Crystal	Case	Theory	Remark	Highest occupied level of the slab (after the step, with any gaseous product gone, relative to vacuum) [eV]	Lowest unoccupied level of the slab (after the step, with any gaseous product gone, relative to vacuum) [eV]	Change in the cell's outward dipole (after the step, with any gaseous product gone, from the surface before the step) [e Å]
a-SiO₂ slab carrying 1.4 free OH per nm² of surface	etch step (*O)2SiF2 + HF(g) + NH3(g) → (*O)SiF3 + *OH + NH3(g) (HF breaking the Si-O back bond, with NH3 as the proton's relay; once the site has reacted with 1 HF), Si site with initial bond lengths Si-F 1.58, 1.58 Å and Si-O 1.59, 1.61 Å, breaking the 1.59 Å bond, 1.45 nm² cell	r²SCAN+rVV10	one patch of a glass that a learned potential made; one site of one small amorphous model; other bonds change too; the product has a lower form; the surface is metastable, as it has a lower form	-7.76	-2.14	-0.09